Simulation summary

α-cristobalite SiO2(101) with a single-silanol density of 4.9 nm⁻², band of the O-H stretch of OH bonded to Si (2 modes per cell) at the reacting site after the step O-Hf(C5H5)2Cl* + H2O → O-Hf(C5H5)2(OH)* + HCl (earlier: HfCp2Cl2 binds at O-H and loses Cl as HCl), 1.6 nm² cell
functional: PBEsol
remark: another conformer than in r2SCAN+rVV10; the product may have lower forms
average length of the stretching bonds: 0.972 Å

Si(100)-(2×1) with coadsorbed OH and H (one pair per dimer, all OH along one edge of the dimer row), band of the Si-O stretch of O bonded to Mo and Si (mixed with the antisymmetric Mo-O stretch of O bonded to Mo and Si; the lower in wavenumber of 2 such; one mode per cell) at the reacting site after the step O-H* + O-MoO2Cl* → (O)2MoO2* + HCl (earlier: MoO2Cl2 binds at O-H and loses Cl as HCl), 1.2 nm² cell
functional: PBEsol
remark: the product may have lower forms
average length of the stretching bonds: 1.698 Å

hydroxylated (-111) surface of monoclinic HfO2 with 2.3 terminal OH/nm² and 2.3 bridging OH/nm², band of the Zr-O stretch of OH bonded to Hf and Zr (mixed with the bend of OH bonded to Hf and Zr; one mode per cell) at the reacting site after the step O-H* + ZrCl4 → O-ZrCl3* + HCl, 1.3 nm² cell
functional: PBEsol
remark: the product may have lower forms
average length of the stretching bonds: 2.065 Å

amorphous Si3N4 slab bearing 4.3 NH2 and 4.3 NH per square nanometer of surface, band of the symmetric N-H stretch of NH2 bonded to Si (2 modes per cell) at the reacting site before the step N-H* + Hf(NMe2)4 → N-Hf(NMe2)3* + HNMe2, 1.2 nm² cell
functional: rev-vdW-DF2
remark: one small patch, and a learned potential made the glass
average length of the stretching bonds: 1.022 Å

a-InGaZnO4 with 6.9 surface OH sites per nm², band of the O-H stretch of hydrogen-bonded OH bonded to two Zn (one mode per cell) at the reacting site before the step O-H* + O-SiH2(NHtBu)* → (O)2SiH2* + tBuNH2 (earlier: SiH2(NHtBu)2 binds at O-H and loses NHtBu as tBuNH2), 1.2 nm² cell
functional: PBEsol
remark: one small patch, and a learned potential made the glass
average length of the stretching bonds: 0.987 Å

bare Ru(0001), band of the C-H stretch of CH bonded to two C and Ru (7 modes per cell) at the reacting site after the step RuCp2 → C10H9Ru* + H* (RuCp2 dissociates at a C-H bond of a ring), 1.0 nm² cell
functional: rev-vdW-DF2
remark: the product may have lower forms
average length of the stretching bonds: 1.090 Å

(0001)-oriented α-Al2O3 with a bare surface, band of the symmetric C-H stretch of CH3 bonded to N (2 modes per cell) at the reacting site after the step SiMe2(NMe2)2 → SiMe2(NMe2)* + NMe2*, 1.4 nm² cell
functional: rev-vdW-DF2
remark: other bonds also changed, which the equation doesn't show; the product may have lower forms
average length of the stretching bonds: 1.103 Å